Calculated properties

| formula | case | method | remark | initial-state C 1s binding-energy shift caused by the defect (one atom 0.6 Å from the defect's centre) [eV] | initial-state C 1s binding-energy shift caused by the defect (one atom 1.3 Å from the defect's centre) [eV] | initial-state C 1s binding-energy shift caused by the defect (one atom 2.0 Å from the defect's centre) [eV] | initial-state C 1s binding-energy shift caused by the defect (one atom 2.1 Å from the defect's centre) [eV] | initial-state Si 2p binding-energy shift caused by the defect (one atom 2.6 Å from the defect's centre, the lower in value of 2 sorts there) [eV] | initial-state Si 2p binding-energy shift caused by the defect (one atom 2.6 Å from the defect's centre, the higher in value of 2 sorts there) [eV] |
|---|---|---|---|---|---|---|---|---|---|
| 4H-SiC/SiO2 heterostructure formed on the polar faces (model no. 4) | regular C-C bond with added O (charge 0; 0.5 Å into the 4H-SiC from the interface at the Si face (0001) of 4H-SiC; nearest its centre are C at 0.6 Å, O at 1.2 Å and C at 1.3 Å) in a stack | PBEsol on HSE06 geometries | atoms' shifts narrowly missed their lab check; one small model of the interface; a bond of the stack has broken; the named bond stays whole, and another breaks | 1.49 | -0.05 | -0.07 | -0.05 | 0.01 | 0.09 |